DFT results

compound, system, functional, remark, "log10 of the site-normalized net reaction rate in s⁻¹ at 150 °C, with competing channels neglected", "log10 of the site-normalized net reaction rate in s⁻¹ at 250 °C, with competing channels neglected", "log10 of the site-normalized net reaction rate in s⁻¹ at 350 °C, with competing channels neglected"
a-HfO2 with a surface OH coverage of 6.7 per nm², "reaction O-H* + HfCl4 → O-HfCl3* + HCl at a full inhibitor layer of isopropanol (bound by iPrOH + OH* → C3H7O* + H2O; 5.0 per nm²), 10 Pa gas pressure, 1.19 nm² cell", transition-state theory on r²SCAN+rVV10, "not checked against measurements; from a constrained structure, not a true saddle; includes a rearrangement of the surface; one patch of a glass that a learned potential made; other bonds change too; with estimated vibrations", -22.6, -18.6, -15.8